As₂S₃ (C2/m) was studied in PBE+D3(BJ), where its lowest optical phonon at the zone centre (negative if imaginary) equals 61.97 cm⁻¹. Within PBEsol, Ni₂Fe (Cmmm) is found to have a density of states within about 0.2 eV of the Fermi level of 0.846 states/eV per atom, a spin polarisation near the Fermi level of -62.23 % and a largest spin moment on one atom of 2.780 μB. Within GFN1-xTB (tight binding), NbMo₂TiS₈ (P3m1) (+2% biaxial strain in the (0001) plane, other dimensions held) is found to have a density of states within about 0.4 eV of the Fermi level of 0.460 states/eV per atom, an energy relative to the unstrained cell of 7.646 meV/atom and a mean in-plane stress, positive in tension of 3.303 GPa. BaFe2HfO6 (P4/mmm) was studied in BLYP (remark: doubtful: it includes the strain energy of another functional's geometry), where its formation energy equals -2.02 eV per atom. Within WC, AlN (F-43m) (+2% biaxial strain in the (111) plane) is found to have a hole mass (harmonic mean over directions) of 0.627 m_e. BiNbC2 (P63mc) (at 0.5 GPa) was studied in PBE+D3(BJ), where its volume equals 18.2 Å³ per atom. Mg₃SbH₃ (Pm3̄m) was studied in PBEsol, where its bulk modulus equals 40 GPa. ordered Ge₀.₂₅Si₀.₇₅ (R3m) (+2% biaxial strain in the (0001) plane, other dimensions held) was studied in GFN1-xTB (tight binding), where its lowest optical phonon at the zone centre (negative if imaginary) equals 82.12 cm⁻¹. Within PBEsol, α-Sr₃P₂O₈ (R3̄m) is found to have a hole mass (harmonic mean over directions) of 2.023 m_e, a shear modulus (Hill average) of 47.23 GPa, a Young's modulus (Hill average) of 121.5 GPa, an elastic constant C11 of 153.0 GPa and an elastic constant C12 of 64.59 GPa. cubic ZrN (+1.5% uniaxial strain along [001]) was studied in PBEsol, where its lowest optical phonon at the zone centre (negative if imaginary) equals 460.4 cm⁻¹. ordered Mo₀.₂₅W₀.₇₅ (Fm3̄m) was studied in PBEsol, where its density equals 17.26 g/cm³, its mean distance to the nearest neighbour equals 2.725 Å, its lattice constant a equals 6.292 Å and its mean distance from the Mo site to its 8 nearest neighbours equals 2.725 Å. Within PBE, Hf₂SrBaO₆ (Pmm2) is found to have a lowest optical phonon at the zone centre (negative if imaginary) of 18.25 cm⁻¹.